underdense amorphous InGaZnO4 of density 5.24 g/cm³, Ga atom (neighbours O at 1.83, 1.84 and 1.86 Å; nearest metal Ga at 3.06 Å; 1.82 Å from the defect) with the most spin in its sphere at an O vacancy (charge +1; the missing O was bonded to 2 In and 1 Ga; nearest metals Ga at 1.8 Å, In at 2.3 Å, In at 2.4 Å, Ga at 3.2 Å and In at 3.4 Å) | HSE06 on r2SCAN geometries (remark: a learned potential made the glass; this form is never the stable one in HSE06) | N_s↑ − N_s↓ in the atom's PAW sphere 0.112 electrons | p-electron spin moment of the atom within its PAW sphere 0.105 electrons | d component of the site-projected spin magnetisation (PAW sphere) 0.010 electrons